DFT results

TaSe5 (space group Cmcm, No. 63); LDA (remark: doubtful: it includes the strain energy of another functional's geometry); energy of formation: -0.41 eV per atom
Ba2LaNbO6 (space group C2/m, No. 12), -3% uniaxial deformation along [010]; PBEsol; energy relative to the unstrained cell: 6.653 meV/atom; uniaxial stress, positive in tension: -4.387 GPa
NbSnS3Se (space group P3m1, No. 156); rVV10; energy of formation: -0.70 eV per atom
VCo2Pb (space group Fm-3m); r2SCAN; energy of formation: 0.27 eV per atom
CuNiSn (space group P-62m, No. 189); MACE-MPA-0 (machine-learned potential); elastic constant C44: 17.10 GPa; Poisson's ratio (Hill average): 0.429; longitudinal speed of sound in a polycrystal: 3.938 km/s; transverse speed of sound in a polycrystal: 1.386 km/s; elastic Debye temperature: 190.0 K
Sr2CaCoS6 (space group P21/c, No. 14), with the lattice vectors of Sr2CaIrS6; r²SCAN+rVV10; net moment: 0.10 μB per atom
ZnIn2GeO6 (space group R3, No. 146); WC (remark: doubtful: it includes the strain energy of another functional's geometry); energy of formation: -1.61 eV per atom
Rb2FeO4 (space group Cmcm), spins ferromagnetic; AM05; energy of formation: -1.57 eV per atom
CsKSe (space group P4/nmm, No. 129), with the lattice vectors of CsTlSe; SCAN; mean electron mass: 0.29 electron masses
NaAu3ZrTe4 (space group P-42m, No. 111), -1.2% (100) biaxial strain; PET-MAD-S 1.6 (machine-learned potential); volume: 30.6 Å³ per atom
TaNbW2 (space group Pmmm, No. 47), +1.5% (001) biaxial strain; SevenNet-0 (machine-learned potential); volume: 17.3 Å³ per atom
HfPdCoGa (space group F-43m); optB88-vdW; density of states within about 0.2 eV of the Fermi level: 0.759 states/eV per atom; mean Fermi velocity: 3.397 10⁵ m/s; spin polarisation near the Fermi level: -13.76 %; largest spin moment on one atom: 0.389 μB
NaCl-type zinc sulfide, -1.6% (001) biaxial strain; PBEsol; reflectance at 589 nm: 30.27 %; refractive index at 589 nm: 3.446; extinction coefficient at 589 nm: 0.008; refractive index at 193 nm: 1.470; extinction coefficient at 193 nm: 2.448 [experiment: unstrained ZnS (cubic, F-43m): refractive index = 2.3 (at 1060 nm, 298 K)]
C16H6N4O4 (space group P21), at 6 GPa; PBE0; computed smallest direct gap: 2.644 eV
CuPN2 (space group I-42d), -0.8% uniaxial strain along [001]; r2SCAN; hole mass (harmonic mean over directions): 2.087 m_e; median energy of the optical transitions: 8.458 eV; energy relative to the unstrained cell: 0.433 meV/atom; uniaxial stress, positive in tension: -1.713 GPa
WNi5Al4 (space group P4/mmm, No. 123), +1.5% (001) biaxial strain; r2SCAN; lattice constant a: 2.839 Å; lattice constant c: 15.01 Å; density: 8.034 g/cm³; mean distance to the nearest neighbour: 2.487 Å; shortest distance from W to its first shell of neighbours: 2.639 Å; longest distance from W to its first shell of neighbours: 2.839 Å
C20H18 (space group C2); HSE06+D3; computed band gap: 3.93 eV
Hf6C2B (space group P-31m, No. 162), P-31m chemical order, 67% hetero-pairs; r2SCAN; density of states within about 0.4 eV of the Fermi level: 0.643 states/eV per atom
K2In2O2TeS (space group Pmm2, No. 25); r2SCAN; density of states within about 0.2 eV of the Fermi level: 0.169 states/eV per atom
Fe4Ga3Ge (space group R3, No. 146); PBEsol; energy of formation: -0.15 eV per atom
plutonium sesquioxide (space group P-3m1, No. 164); LDA+U; largest spin moment on one atom: 5.081 μB [experiment: ordered moment = 0.85 μB (β, hexagonal La2O3 type, for Pu)]
CuMnO2 (space group P-1, No. 2), -2% (001) biaxial strain; r2SCAN; longest distance from Mn to its first shell of neighbours: 1.925 Å; strain normal to the (001) plane: 1.058 %
La4TiPS2 (space group P2/m, No. 10); PET-OMat-S (machine-learned potential); volume: 27.3 Å³ per atom
scheelite-type calcium molybdate; HSE06; mean electron mass: 2.36 electron masses
Cd4Hg3Se3Te4 (space group R3m, No. 160); PET-OMAD-S (machine-learned potential); elastic constant C44: 10.96 GPa; Poisson's ratio (Hill average): 0.368; longitudinal speed of sound in a polycrystal: 3.033 km/s; transverse speed of sound in a polycrystal: 1.384 km/s; elastic Debye temperature: 146.7 K
Al2BN2Sb (space group P3m1, No. 156); r2SCAN; density of states within about 0.4 eV of the Fermi level: 0.110 states/eV per atom
CaCoGe (space group P4/nmm, No. 129), at p = 9 GPa; r2SCAN; density of states within about 0.2 eV of the Fermi level: 0.540 states/eV per atom
InGa4P2Bi3 (space group Imm2, No. 44); r2SCAN; energy of formation: -0.12 eV per atom
CdClI (space group C2/m); rev-vdW-DF2; energy of formation: -1.05 eV per atom
HfZrTi2Cu4Si8 (space group I4mm, No. 107), under +3% shear between [110] and [001]; PBEsol; density of states within about 0.4 eV of the Fermi level: 0.401 states/eV per atom; energy relative to the unstrained cell: 4.758 meV/atom; shear stress: 3.596 GPa
NiVO4 (space group Imma, No. 74), -2.4% (001) biaxial strain; HSE06; largest spin moment on one atom: 0.895 μB
La2PdAs2 (space group P63/mmc, No. 194), at p = 1.5 GPa; r2SCAN; change in volume: -1.685 %